Simulation summary

- monoclinic HfO2 (P21/c), In on Hf's site next to a vacancy of O, on the O site with 3 Hf neighbours at a mean 2.08 Å, net spin 1 μB at charge +2 and 0 μB at charge +1: HSE06 (remark: such values missed their lab check) ħω_eff, charge state q = +2, along the +2/+1 configuration coordinate 27 meV, reorganization energy in charge state +1, from the optimized geometry of charge state +2 1.36 eV, Huang–Rhys factor in charge state +1, starting from the geometry of charge state +2 39, ħω_eff, charge state q = +1, along the +2/+1 configuration coordinate 30 meV, emission bandwidth at 0 K for electron capture by a center of charge +2 0.57 eV